According to r2SCAN meta-GGA, Cu2InAlO4 in Imm2 (+1% biaxial strain in the (100) plane, other dimensions held) has a theoretical smallest direct gap of 1.194 eV. According to HSE06@PBE, Sr3O2S in P-3m1 has a theoretical smallest direct gap of 3.928 eV.